B3PAsSb (P3m1), biaxially strained by -0.75% in the (0001) plane
functional: MS-B86bl
strain energy: 1.800 meV atom⁻¹
average in-plane stress (tensile positive): -2.577 GPa

AgHS (Aem2), (100) biaxial strain, ε_∥ = +1.5%, ε_⊥ = 0
functional: DFT (LDA)
remark: doubtful: it relaxed to a cell whose proportions differ from the given one's by over 8%
strain energy: 1.380 meV atom⁻¹
average in-plane stress (tensile positive): 1.043 GPa